Simulation summary

Q: What does r2SCAN give for Fe2Y7Te2 in Imm2, #44?
A: The shortest Y–Fe bond length is 2.84 angstrom and the shortest Y–Te bond length is 3.16 angstrom.

Q: What does r2SCAN give for Y2ZnGa3 in P3m1?
A: The Y-4d N(E_F) per eV per Y atom is 0.86, the Zn-3d N(E_F) per eV per Zn atom is 0.015, the Ga-4s N(E_F) per eV per Ga atom is 0.019 and the Ga-4p N(E_F) per eV per Ga atom is 0.26.

Task: estimate the r2SCAN result for LaCoNiGe2 in I-4m2.
Answer: imaginary part of the dielectric constant due to interband transitions at 3 eV 11 and imaginary part of the dielectric constant due to interband transitions at 5 eV 11

Q: What does r2SCAN give for V2Ta4C3As3 in C2/c, #15?
A: The magnetic moment is 0.00 μB/atom.